Simulation summary

At the r²SCAN+rVV10 level, Fd-3m LaNi2(100) on P21/m Pt6Si5(001) shows a work of separation of 3.64 J/m², a shortest distance across of 2.17 Å and a contact potential of -1.70 eV.